Computed values

| crystal | case | theory | remark | result |
|---|---|---|---|---|
| aqueous reaction Si(NH2)(OH)2-NH2 + HF + HCl (Si–N cleavage, silicon nitride cluster model) | extra explicit H2O: 3, etchant: 1 mol/L, preassociated, mechanism: associative, path: alternative to lowest found | r2SCAN-D4/SMD//B3LYP-D4 | this method missed its lab check; ωB97M-V's Si-N barriers are far below those from measured etch rates | overall free-energy barrier ΔG‡ (25 °C, largest climb from the reactants or any earlier minimum) 46.8 kJ mol⁻¹ |
| aqueous oxidation of the Ge-Si bond of Ge(OH)2-Si on an edge of a ten-atom cage cut from silicon and capped with H, as on a (100) face, with Si elsewhere (a cluster model of SiGe) by peracetic acid | 3 additional explicit water molecules, 1 M etchant, stepwise oxidation, alternative to the lowest pathway found | ωB97M-V/C-PCM//B3LYP-D4 | this method missed its lab check; probably too high, as this functional overestimates saddles with a long O-O bond; ωB97M-V's barriers for Ge and SiGe are far above those from measured etch rates | overall free-energy barrier ΔG‡ (25 °C, largest climb from the reactants or any earlier minimum) 89.6 kJ mol⁻¹ |
| the aqueous cleavage of the Ge-O bond of Ge(OH)F2-OSiH3 (a cluster model of SiGe's oxide) by H3PO4 | 3 further explicit waters, etchant at 1 mol/L, associative path | LC-ωPBE-D3(BJ)/SMD//B3LYP-D4 | this method missed its lab check | ΔG‡(25 °C, largest rise from reactants or any earlier minimum, incl. off-path) 38.1 kJ mol⁻¹; decadic logarithm of the Eyring–Polanyi rate per bond in s⁻¹ at 25 °C with etchant at 1 mol dm⁻³ 6.1 |
| reaction of H3PO4 with GeH2(OH)–SeGeH3 (model compound for GeSe) that cleaves the Ge–Se linkage in aqueous solution | direct reaction in 1 M etchant without forming an adduct, 3 extra explicit solvent waters | ωB97M-V/SMD//B3LYP-D4 | this method missed its lab check; rough, as its top isn't a saddle | overall free-energy barrier ΔG‡ (25 °C, largest climb from the reactants or any earlier minimum) 81.3 kJ mol⁻¹; decadic logarithm of the Eyring–Polanyi rate per bond in s⁻¹ at 25 °C with etchant at 1 mol dm⁻³ -1.4; log k_2 (Eyring, per bond, k_2 in M⁻¹ s⁻¹, 25 °C, infinite dilution) -1.4 |
| Si–Ge bond oxidation in SiH3-GeH3 (SiGe model cluster) by aqueous ClO⁻ | +3 explicit H2O, 1 M etchant, 1-step oxidation | ωB97M-V/SMD//B3LYP-D4 | this method missed its lab check; only the oxidant's O transfer was searched, and its Cl transfer may be much faster; ωB97M-V's barriers for Ge and SiGe are far above those from measured etch rates | overall free-energy barrier ΔG‡ (25 °C, largest climb from the reactants or any earlier minimum) 62.1 kJ mol⁻¹; decadic logarithm of the Eyring–Polanyi rate per bond in s⁻¹ at 25 °C with etchant at 1 mol dm⁻³ 1.9; log k_2 (Eyring, per bond, k_2 in M⁻¹ s⁻¹, 25 °C, infinite dilution) 1.9 |
| the aqueous cleavage of the Hf-O bond of Hf(OSiH3)2(OH)-OSiH3 (a cluster model of a silicate of Hf) by HF | 3 further explicit waters, etchant at 1 mol/L, a path on which the metal first binds the new group | r2SCAN-D4/SMD//B3LYP-D4 | this method missed its lab check; the metal has fewer neighbors than in many solids, so may react far more easily than its film; the metal may hold too few waters; ωB97M-V's barriers on metals are below measured ones; forms with a further bridge, which can be much lower, were left out | overall free-energy barrier ΔG‡ (25 °C, largest climb from the reactants or any earlier minimum) 59.9 kJ mol⁻¹; decadic logarithm of the Eyring–Polanyi rate per bond in s⁻¹ at 25 °C with etchant at 1 mol dm⁻³ 2.3 |
| Y-O bond breaking by OH⁻(aq) in Y2O3 modeled as an Y(OH)F(H2O)-OY(OH)2(H2O) cluster | microsolvated by 3 additional H2O, c(etchant) = 1 mol/L, bond hydrolysis | ωB97M-V/SMD//B3LYP-D4 | this method missed its lab check; the metal has fewer neighbors than in many solids, so may react far more easily than its film; the metal may hold too few waters; ωB97M-V's barriers on metals are below measured ones; forms with a further bridge, which can be much lower, were left out | overall free-energy barrier ΔG‡ (25 °C, largest climb from the reactants or any earlier minimum) 35.2 kJ mol⁻¹; decadic logarithm of the Eyring–Polanyi rate per bond in s⁻¹ at 25 °C with etchant at 1 mol dm⁻³ 6.6 |
| reaction of the F⁻ ion with SiH(SiH3)F-H (a cluster model of Si) in water that breaks the Si-H bond | 3 additional explicit water molecules, 1 M etchant, associative mechanism | PBE0-D3(BJ)/SMD//B3LYP-D4 | this method missed its lab check | overall free-energy barrier ΔG‡ (25 °C, largest climb from the reactants or any earlier minimum) 83.9 kJ mol⁻¹; decadic logarithm of the Eyring–Polanyi rate per bond in s⁻¹ at 25 °C with etchant at 1 mol dm⁻³ -1.9 |
| aqueous cleavage of the Si-O bond of Si(OSiH3)2(SiH3)-OSiH3 (a cluster model of silicon's native oxide) by H3PO4 | 3 additional explicit water molecules, 1 M etchant, associative mechanism | PBE0-D3(BJ)/SMD//B3LYP-D4 | this method missed its lab check | overall free-energy barrier ΔG‡ (25 °C, largest climb from the reactants or any earlier minimum) 75.3 kJ mol⁻¹; decadic logarithm of the Eyring–Polanyi rate per bond in s⁻¹ at 25 °C with etchant at 1 mol dm⁻³ -0.4 |
| aqueous-phase Si–N bond breaking by HF in silicon nitride modeled by the Si(NH2)2(OH)-NHSiH3 cluster | 1 further explicit water, etchant at 1 mol/L, associative path | LC-ωPBE-D3(BJ)/SMD//B3LYP-D4 | this method missed its lab check; probably overstates the barrier, as another protonated group would leave first; ωB97M-V's Si-N barriers are far below those from measured etch rates | overall free-energy barrier ΔG‡ (25 °C, largest climb from the reactants or any earlier minimum) 73.8 kJ mol⁻¹; decadic logarithm of the Eyring–Polanyi rate per bond in s⁻¹ at 25 °C with etchant at 1 mol dm⁻³ -0.1 |
| the aqueous cleavage of the W-N bond of WO2(OH)-NHWO2OH (a cluster model of the oxidised surface of a nitride of W) by HF2⁻ | 3 further explicit waters, etchant at 1 mol/L, an alternative to the lowest path found, a path on which the metal first binds the new group | r2SCAN-D4/SMD//B3LYP-D4 | this method missed its lab check; the metal has fewer neighbors than in many solids, so may react far more easily than its film; the metal may hold too few waters; ωB97M-V's barriers on metals are below measured ones; forms with a further bridge, which can be much lower, were left out | overall free-energy barrier ΔG‡ (25 °C, largest climb from the reactants or any earlier minimum) 33.4 kJ mol⁻¹ |
| aqueous H2O2 with NH3 oxidizing the Ge-Ge bond of the germanium model cluster GeH(GeH3)(OH)-GeH3 | +3 explicit H2O, [preassociated etchant] = 1 M, one-step oxidation | LC-ωPBE-D3(BJ)/SMD//B3LYP-D4 | this method missed its lab check; ωB97M-V's barriers for Ge and SiGe are far above those from measured etch rates | overall free-energy barrier ΔG‡ (25 °C, largest climb from the reactants or any earlier minimum) 135.3 kJ mol⁻¹; decadic logarithm of the Eyring–Polanyi rate per bond in s⁻¹ at 25 °C with the pre-formed etchant complex at 1 mol dm⁻³ -10.9 |
| aqueous oxidation of the Si-H bond of SiH2(NH2)-H (a cluster model of hydrogen-rich nitride or polysilazane) by HO2⁻ | 3 additional explicit water molecules, 1 M etchant, stepwise oxidation, alternative to the lowest pathway found | DLPNO-CCSD(T)/CBS//B3LYP-D4 plus ωB97M-V/SMD solvation | this method missed its lab check; rough, as a constrained structure stands in for a saddle | overall free-energy barrier ΔG‡ (25 °C, largest climb from the reactants or any earlier minimum) 71.2 kJ mol⁻¹ |
| reaction of water with Si(OH)3–CH2Si(OH)3 (model compound for SiC or SiCO) that cleaves the Si–C linkage in aqueous solution | 3 additional explicit water molecules, pure water, direct pathway without an adduct, not the lowest path found | ωB97M-V/C-PCM//B3LYP-D4 | this method missed its lab check | overall free-energy barrier ΔG‡ (25 °C, largest climb from the reactants or any earlier minimum) 185.4 kJ mol⁻¹ |
| Zr-O bond breaking by OH⁻(aq) in ZrO2 modeled as a Zr(OH)3-OZr(OH)3 cluster | microsolvated by 2 additional H2O, c(etchant) = 1 mol/L, bond hydrolysis | PBE0-D3(BJ)/SMD//B3LYP-D4 | this method missed its lab check; the metal has fewer neighbors than in many solids, so may react far more easily than its film; the metal may hold too few waters; ωB97M-V's barriers on metals are below measured ones; forms with a further bridge, which can be much lower, were left out | overall free-energy barrier ΔG‡ (25 °C, largest climb from the reactants or any earlier minimum) 40.8 kJ mol⁻¹; decadic logarithm of the Eyring–Polanyi rate per bond in s⁻¹ at 25 °C with etchant at 1 mol dm⁻³ 5.6 |
| the aqueous cleavage of the Si-N bond of Si(NHSiH3)2F-NHSiH3 (a cluster model of silicon nitride) by acetic acid | 3 further explicit waters, etchant at 1 mol/L, an alternative to the lowest path found, associative path | r2SCAN-D4/SMD//B3LYP-D4 | this method missed its lab check; ωB97M-V's Si-N barriers are far below those from measured etch rates | overall free-energy barrier ΔG‡ (25 °C, largest climb from the reactants or any earlier minimum) 52.5 kJ mol⁻¹ |